| formula | space group | system | functional | remark | result |
|---|---|---|---|---|---|
| tetragonal Zr3Te (110) | P4/mmm | 7.8 Å thick film | DFT (PBEsol) | - | surface energy σ 1.40 J/m2 |
| monoclinic MnBSi (010) | P2_1/m | 7.1 Å thick film | DFT-LDA | - | total magnetic moment per atom 0.12 Bohr magnetons per atom |
| CuPN2 | I-42d | Sc substituting for Cu, 1 in 8 | SevenNet-l3i5+D3(BJ) (machine-learned potential) | - | ΔE_sub -2.89 eV |
| tetragonal AgNi2Sc | P4/mmm | - | r2SCAN+SOC | - | electronic DOS in a window of about ±0.4 eV centered on the Fermi energy 0.397 states/eV per atom |
| orthorhombic Pd4InSb3 (100) | Imm2 | 8.1 Å thick film | DFT (r2SCAN) | - | electronic DOS in a window of about ±0.2 eV centered on the Fermi energy 0.563 states/eV per atom |
| orthorhombic InLiK2As2 (110) | Cmce | 9.9 Å thick film | hybrid DFT (HSE06) | - | calculated minimum direct energy gap 1.417 eV |
| MgCd2Zn4O7 | Cm | neutral Cd vacancy (site 2 of 2), 42-atom cell, from the pure elements | hybrid DFT (HSE06) | doubtful: it includes the strain energy of another functional's geometry | formation energy E_f 4.94 eV |
| cubic Co7Ir | Fm-3m | Cu_{Co} defect (next to 12 Co), 1/28 substitution | TM | - | electronic DOS in a window of about ±0.4 eV centered on the Fermi energy 1.130 states/eV per atom; spin polarization near the Fermi level -53.24 %; total spin moment ms of the cell 48.22 μ_B; maximum site-projected spin moment 1.859 μ_B |
| trigonal Ti3HfSe8 | P-3m1 | - | r2SCAN+D3(BJ) | - | calculated electronic band gap 0.00 eV |
| orthorhombic Rh3Mn2Si (010) | Cmmm | 12.6 Å thick film | hybrid DFT (HSE06) | - | work function Φ 4.55 eV |
| rhombohedral Ga2Zn2Au2Ca | R-3m | - | DFT (r2SCAN) | - | lattice parameter a 4.367 angstrom; lattice constant c 24.46 angstrom |
| Sr2PtH6 | Cmce | neutral H interstitial, 36-atom cell, from the pure elements | PET-OMat-S (machine-learned potential) | - | formation energy E_f 0.67 eV |
| rhombohedral CuAu2Sr (10-10) | R-3m | 7.7 Å thick film | SevenNet-l3i5 (machine-learned potential) | - | surface energy σ 0.76 J/m2 |
| orthorhombic HgCdSn4Pb2Te8 | Fmmm | - | SevenNet-0 (machine-learned potential) | - | transverse sound velocity vt of the polycrystalline aggregate 1.526 km s⁻¹; θD^el 158.9 K |
| orthorhombic FeCrCu4Si2Se8 | Amm2 | - | DFT (PBEsol) | - | formation energy -0.22 eV/atom |
| monoclinic Au3InSbBi | P2_1/m | - | rev-vdW-DF2 | - | electronic DOS in a window of about ±0.4 eV centered on the Fermi energy 0.423 states/eV per atom |